Simulation summary

We ran r²SCAN ΔSCF on r²SCAN+rVV10 geometries on a surface Zr atom (bonded to 6 O, and to Cl of the adsorbate; 1.3 Å below the adsorbate-free surface's top heavy atom; one of 4 alike) beside reacted PCl3 (split into Cl2P (on O and Zr) and Cl (on Zr)) on bare, unpassivated (-111) surface of the monoclinic polymorph of ZrO2 (coverage 0.75 per nm²) (remark: its lab check passed, but had no case like this; other products may be lower; less sure for a transition metal in a compound) and found that its core-level Zr 3d5/2 binding-energy shift (relative to the substrate's own line) is 0.09 eV, its initial-state part of the Zr 3d5/2 shift (relative to the substrate's own line) is 0.09 eV and its final-state (screening) part of the Zr 3d5/2 shift (relative to the substrate's own line) is 0.00 eV.